{"formula": "methylated amorphous SiO2 (a model of SiOCH), with 2.8 Si-CH3 and 1.4 OH per nm²", "case": "reaction OH* + triazole → C2H2N3* + H2O (triazole = 1,2,4-triazole), 1.45 nm² cell", "xc": "optB88-vdW//r2SCAN+rVV10", "remark": "r2SCAN+rVV10 missed its lab check on barriers; one patch of a glass that a learned potential made; the slab may have a lower form", "activation barrier (from the adsorbed state) [eV]": 1.49, "transition-state energy (relative to the separated reactants) [eV]": 0.38}